gaseous GaI, name: gallium monoiodide | binary-encounter-Bethe (BEB) theory on Hartree-Fock orbitals with an ωB97M-V threshold (remark: this method missed its lab check) | peak value of the total electron ionisation cross-section Q_ion 9.06 Å²
O vacancy whose neighbors include 2 N in place of 2 O, near the interface of a-HfO2 on a-SiO2, a-HfO2 side of interface 1, d = 0.3 Å | HISS (remark: one site in one model; involves a charge at which two N have bonded as N2 or its anion; the defect moves or rebonds away from this site; includes a wider rearrangement of the stack; an unsure charge correction; the same calculation in HSE06 missed its lab check) | (+4/0) charge transition level above the a-HfO2 VBM 2.73 eV
Si-O hydrolysis aided by F⁻ (aqueous, SiO2 modeled as the cluster SiF3-OSi(OH)3), extra explicit waters: 3, etchant: 1 M, mechanism: associative | ωB97M-V/SMD//B3LYP-D4 (remark: this method missed its lab check; another of the molecules may react from a side branch more easily) | gas-phase electronic energy term in the Gibbs free energy barrier ΔG‡ at 25 °C 83.2 kJ/mol | continuum solvation contribution to ΔG‡ at 25 °C -46.7 kJ/mol | zero-point correction to the Gibbs free energy barrier at 25 °C -2.8 kJ/mol | thermal enthalpy contribution to the Gibbs free energy of activation at 25 °C -4.9 kJ/mol | −TΔS‡ at 25 °C 12.0 kJ/mol
rutile germania (P42/mnm), Ge-site Rh, q = +1, S = 1, near-D2h (mmm) point group | PBEsol on HSE06 geometries | spin population summed over all Ge atoms 0.00 electrons | spin population summed over all O atoms 1.09 electrons | spin population summed over all Rh atoms 0.91 electrons
reaction Ru(PhEt)(chd)* → Ru(chd)* + PhEt* on Ru(10-15) precovered with 1.2 PhEt per nm², 1.69 nm² cell, PhEt: ethylbenzene, chd: 1,3-cyclohexadiene | harmonic transition-state theory on optB88-vdW//rev-vdW-DF2 (remark: the same calculation in rev-vdW-DF2 missed its lab check on clean surfaces' barriers; the saddle has no imaginary mode on a rigid slab; may be too fast, as any rise to the separated fragments isn't counted) | log10 of the reactive sticking probability at 300 °C, assuming no blocking by the layer 0.0
dried a-SiO2 slab with a free OH coverage of 1.4 nm⁻² and strained Si exposed at the surface, O atom (bonded to C and Si, and to Si of the surface) of intact adsorbed Si(OEt)4, areal coverage of 0.69 per square nanometer | PBEsol ΔSCF on r²SCAN+rVV10 geometries (remark: its lab check passed, but had no case like this; one small patch, and a learned potential made the glass; the surface is metastable, as it has a lower form; at best metastable, as a reacted form is lower) | EB(O 1s) (adsorbate-free surface E_vac = 0, calibrated to one experimental line) 539.87 eV | O 1s binding energy shift relative to the substrate peak 1.69 eV
tetragonal rutile tin dioxide, Sn-site Cr, charge -1, spin 3/2, about D2h symmetry, nucleus: Sn with 6 O at 2.04 to 2.09 Å, 3.15 Å from the atom with the most spin, mean of 2 alike | DD-PBE0 on HSE06 geometries | Voronoi spin population of the atom 0.005 electrons
bulk PdCl2 (Pnnm), etch reaction PdCl2(s) + 2 Hhfac(g) → Pd(hfac)2(g) + 2 HCl(g) | HSE06-D3(BJ)//r²SCAN+rVV10 (remark: only r2SCAN+rVV10 has a lab check's verdict) | overall reaction energy per removed atom 1.70 eV